Computed values

| Crystal | Symmetry | System | Theory | Result | lab value |
|---|---|---|---|---|---|
| gadolinium cuprate (Gd₂CuO₄) | I4/mmm | - | GGA-PBE | calculated energy band gap 0.00 eV | optical gap 1.36 eV |
| Mg2CeCu9 | P63/mmc | -1% biaxial strain in the (11-20) plane | DFT-LDA | strain along the (11-20) plane normal 0.911 % | - |
| TiGe | F-43m | - | rev-vdW-DF2 | V/N 24.9 Å³/atom | - |
| CuAlI₃Br | Cm | - | optB88-vdW | hole eff. mass (directional harmonic avg.) 0.868 mₑ | - |